DFT results

[RPBE//rev-vdW-DF2] surface step TiBr(ads) → Ti(ads) + Br(ads) on C54-phase TiSi₂(111) with Si termination (remark: the top lies below the separated reactants or products): E_a from the adsorbed reactant = 0.97 eV
[optB88-vdW//rev-vdW-DF2] cyclo[C(CC)CCCHCHCH]_ad → CCHCHCHC(C)CC_ad on the (321) surface of Mo (remark: the same calculation in rev-vdW-DF2 missed its lab check): E_a from the adsorbed reactant = 0.97 eV
[optB88-vdW//rev-vdW-DF2] reaction Rh(acac)3* → Rh(CH3C(O)CHC(CH2)O)(acac)2* + H* on Rh(111) precovered with 5.1 H per nm², 1.57 nm² cell, acac: acetylacetonate (remark: the same calculation in rev-vdW-DF2 missed its lab check on clean surfaces' barriers): E_a from the adsorbed reactant = 0.55 eV, ΔE_a,app (covered − clean), with gas-phase reference states = 0.14 eV
[RPBE//rev-vdW-DF2] reaction H2* → 2 H* on Ru/Si-terminated CsCl-type RuSi(110): E_a from the adsorbed reactant = 0.10 eV, E_TS − E(gas-phase reactant) = -0.03 eV
[RPBE//rev-vdW-DF2] reaction W((CH3)3CN)2(N(CH3)2)2* → W((CH3)3CN)2(CH3NCH2)(N(CH3)2)* + H* on W(110): E_a from the adsorbed reactant = 0.88 eV, E_TS − E(gas-phase reactant) = 0.26 eV
[r2SCAN+rVV10//rev-vdW-DF2] Al(CH₃)Cl(a) → Al(CH₃)(a) + Cl(a) on the Al-terminated (001) face of θ-CuAl₂ (remark: the same calculation in rev-vdW-DF2 missed its lab check): E_a from the adsorbed reactant = 0.55 eV
[RPBE//rev-vdW-DF2] reaction Co(CH3C(O)CHC(CH2)O)(acac)* → Co(acac)* + CH3C(O)CHC(CH2)O* on Al/Co-terminated CoAl(110), acac: acetylacetonate (remark: the program warned about an electronic state; the barrier may be far too high, as the path may not begin at the reactant's lowest pose; DFT didn't follow the whole path): E_a from the adsorbed reactant = 0.25 eV
[r2SCAN+rVV10//rev-vdW-DF2] the reaction SiC* → C* + Si* on Ru(10-15) (remark: the same calculation in rev-vdW-DF2 missed its lab check): E_a from the adsorbed reactant = 0.14 eV
[optB88-vdW//rev-vdW-DF2] elementary step CHCCHO* + * → CHCCH* + O* on Cu(111) (remark: the same calculation in rev-vdW-DF2 missed its lab check): E_a from the adsorbed reactant = 1.70 eV, E_TS − E(gas-phase reactant) = 0.03 eV
[rev-vdW-DF2] Mo(NH₂)(CO)₃* dissociation to Mo(NH)(CO)₃* and H* on the Mo/N termination of β-Mo₂N(001) (remark: this method missed its lab check): E_a from the adsorbed reactant = 1.13 eV
[rev-vdW-DF2] dissociation of adsorbed BO into adsorbed B and O on the Ni-terminated δ-Ni₂Si(100) surface (lattice parameters b < a < c) (remark: this method missed its lab check): E_a from the adsorbed reactant = 2.06 eV
[r2SCAN+rVV10//rev-vdW-DF2] SiBr* → Br* + Si* on Si-terminated tetragonal WSi₂(112) (remark: the same calculation in rev-vdW-DF2 missed its lab check): E_a from the adsorbed reactant = 0.23 eV